We ran PBEsol on the NiAu<sub>2</sub>(110) surface [I4/mmm, No. 139] (10.0 Å film) and found that its surface energy σ is 1.57 J m⁻².

We ran HSE06 on the Ti<sub>2</sub>V<sub>4</sub>W<sub>3</sub>(10-11) surface [P-3m1, No. 164] (10.2 Å film) (remark: doubtful: it includes the strain energy of another functional's geometry) and found that its surface energy σ is 1.93 J m⁻².

We ran MS1 on the (100) surface of AuAg2In [I-4m2] (6.3 Å film) (remark: doubtful: it includes the strain energy of another functional's geometry) and found that its surface energy σ is 0.88 J m⁻².

When the Fe<sub>4</sub>Ni<sub>3</sub>(11-20) surface [R3m, No. 160] (3.7 Å film) is calculated with PET-OMat-S (machine-learned potential), the surface energy σ is 2.33 J m⁻².

When the wolframite-type gallium orthotantalate(010) surface (11.2 Å film) is calculated with HISS+SOC (remark: doubtful: it includes the strain energy of another functional's geometry), the surface energy σ is 1.50 J m⁻².

When the scandium digermanide(001) surface [Cmcm, No. 63] (9.4 Å film) is calculated with MACE-MPA-0 (machine-learned potential), the surface energy σ is 1.12 J m⁻².

When the La<sub>2</sub>Pd<sub>2</sub>Ge(101) surface [P4/mbm, No. 127] (10.6 Å film) is calculated with rev-vdW-DF2 (remark: doubtful: it includes the strain energy of another functional's geometry), the surface energy σ is 1.17 J m⁻².

We ran r²SCAN on the B20 PdAl(110) surface (6.9 Å film) and found that its surface energy σ is 1.82 J m⁻².

We ran r2SCAN+rVV10 on the Ga<sub>2</sub>Al<sub>3</sub>N<sub>5</sub>(110) surface [I4/mmm, No. 139] (8.2 Å film) (remark: doubtful: it includes the strain energy of another functional's geometry) and found that its surface energy σ is 1.57 J m⁻².

When the Y<sub>2</sub>PdGe(010) surface [Amm2, No. 38] (5.8 Å film) is calculated with MACE-MPA-0 (machine-learned potential), the surface energy σ is 1.20 J m⁻².

When the InMnF<sub>3</sub>(100) surface [Ama2, No. 40] (6.1 Å film) is calculated with r2SCAN+rVV10 (remark: not the ground state), the surface energy σ is 0.33 J m⁻².

When the TaIr(001) surface [Pmma, No. 51] (14.4 Å film) is calculated with r2SCAN+SOC (remark: doubtful: it includes the strain energy of another functional's geometry), the surface energy σ is 2.58 J m⁻².